DFT results

SiI4 on α-quartz SiO2(0001) with 9.7 geminal silanols per nm², coverage 0.70 per nm², intact by r2SCAN+rVV10 (remark: this method missed its lab check) -> adsorption energy, defined as E(adsorbate/surface) − E(surface) − E(free adsorbate) -0.56 eV
one added water molecule (whole or as two hydroxyls) in amorphous InGaZnO4 of low density (4.75 g/cm³), at a site beside a void where it rests at charge 0 as two hydroxyls, with O bonded to Zn at 2.01 Å, In at 2.29 Å, In at 2.30 Å, and O bonded to Ga at 1.91 Å, In at 2.35 Å, Fermi level at the conduction band minimum, against water vapour by HSE06 hybrid DFT (remark: a learned potential made the glass; not checked against measurements, and a related check on crystals missed; without dispersion; one site in one model) -> defect formation energy E^f[X^q] for q = 0 -1.27 eV
InCl3 on unpassivated, bare Ir(111), coverage 0.98 per nm², intact by vdW-DF2 (remark: the same calculation in r2SCAN+rVV10 missed its lab check; counts from the monomer, though the vapour can be largely dimers; at best metastable, as a reacted form is lower in r2SCAN+rVV10) -> adsorption energy, defined as E(adsorbate/surface) − E(surface) − E(free adsorbate) -1.94 eV
reaction Mo((CH3)3CN)2(N(CH3)2)2* → Mo((CH3)3CN)(N(CH3)2)2* + (CH3)3CN* on Mo(110) precovered with 9.1 O per nm², 1.75 nm² cell by RPBE//rev-vdW-DF2 (remark: the layer rearranges into a higher form than its reference, and a lower one may exist; the reactant is unbound in this method, so this means little) -> activation barrier relative to the adsorbed reactant 0.29 eV